| Crystal | System | Method | Remark | Minimum Mo–Mo bond length [angstrom] | Largest bonded Mo–Mo distance [angstrom] | Bond length between surface Mo and adsorbate C [angstrom] |
|---|---|---|---|---|---|---|
| bare Mo(110) | surface Mo atom (bonded to 10 Mo, and to C of the adsorbate; 0.1 Å above the adsorbate-free surface's top heavy atom) beside intact adsorbed CF2, coverage 0.89 per nm² | r2SCAN+rVV10 | at best metastable, as a reacted form is lower | 2.66 | 3.19 | 2.06 |